DFT results

Within HSE06 hybrid DFT, a Li-on-Nb substitution (LiNb) in cubic perovskite BaNbO<sub>3</sub> (substitution level 1/8) (remark: doubtful) is found to have a density of states within about 0.4 eV of the Fermi level of 0.121 states/eV per atom.
Sr2CoO2Cl2 in I4/mmm was studied in HSE06 hybrid DFT, where its density of states within about 0.4 eV of the Fermi level equals 0.000 states/eV per atom and its largest spin moment on one atom equals 2.637 μB.
Within SCAN, Hf<sub>4</sub>Ta<sub>3</sub>C<sub>7</sub> in C2/m, monoclinic is found to have a density of states within about 0.4 eV of the Fermi level of 0.233 states/eV per atom.
Within SOGGA11, an O-on-N substitution (O<sub>N</sub>) (site 4 of 4) in Ti<sub>5</sub>VN<sub>3</sub> in Cmmm, orthorhombic (substitution level 1/12) is found to have a density of states within about 0.4 eV of the Fermi level of 0.594 states/eV per atom.
Ba<sub>2</sub>Pt<sub>3</sub>AuGa<sub>4</sub> in P-4m2, tetragonal was studied in optB86b-vdW, where its density of states within about 0.4 eV of the Fermi level equals 0.550 states/eV per atom.
Neutral Co on the Cu site (CoCu) (next to 5 Al, 5 Co and 4 Cu) in Co<sub>2</sub>Cu<sub>2</sub>Al<sub>3</sub> in I4mm, tetragonal (supercell of 35 atoms) was studied in DFT (PBEsol), where its density of states within about 0.4 eV of the Fermi level equals 0.578 states/eV per atom, its spin polarisation near the Fermi level equals -12.74 %, its net spin moment of the cell equals 0.900 μB and its largest spin moment on one atom equals 1.048 μB.
Within HSE06 hybrid DFT, a neutral Ir vacancy (VIr) (site 2 of 3) in Ca<sub>2</sub>Ir<sub>4</sub>ZnP<sub>3</sub> in P-4m2, tetragonal (supercell of 30 atoms) is found to have a density of states within about 0.4 eV of the Fermi level of 0.332 states/eV per atom.
Within SCAN, a neutral In self-interstitial (In<sub>i</sub>) in CoNi<sub>2</sub>InSb in P-6m2, hexagonal (supercell of 30 atoms) is found to have a density of states within about 0.4 eV of the Fermi level of 0.757 states/eV per atom.